* copper manganese oxide (CuMn$_{3}$O$_{8}$) (R-3m, rhombohedral): r2SCAN+U plasma frequency 0.22 eV, square root of the mean-square Fermi velocity 1.02 ×10⁵ m/s, lowest free-carrier plasma energy 0.19 eV, largest intraband plasma frequency 0.26 eV, ρ × λ (best axis) 814 ×10⁻¹⁶ Ω m²
* zinc titanium nitride (ZnTi$_{3}$N$_{2}$) (P6$_{3}$/mmc, hexagonal): r²SCAN plasma frequency 2.63 eV, square root of the mean-square Fermi velocity 2.93 ×10⁵ m/s, λ × ρ$_{0}$ 22.7 ×10⁻¹⁶ Ω m², lowest free-carrier plasma energy 2.61 eV, largest intraband plasma frequency 2.66 eV, ρ × λ (best axis) 21.4 ×10⁻¹⁶ Ω m²
* Pd3BiAs (Immm): r²SCAN plasma frequency 4.28 eV, square root of the mean-square Fermi velocity 5.31 ×10⁵ m/s, λ × ρ$_{0}$ 15.2 ×10⁻¹⁶ Ω m², lowest free-carrier plasma energy 4.00 eV, largest intraband plasma frequency 4.69 eV, ρ × λ (best axis) 13.0 ×10⁻¹⁶ Ω m²
* Hf2Ni9Al (P4/mmm): r²SCAN plasma frequency 2.42 eV, square root of the mean-square Fermi velocity 2.61 ×10⁵ m/s, λ × ρ$_{0}$ 32.7 ×10⁻¹⁶ Ω m², lowest free-carrier plasma energy 2.17 eV, largest intraband plasma frequency 2.53 eV, ρ × λ (best axis) 29.2 ×10⁻¹⁶ Ω m²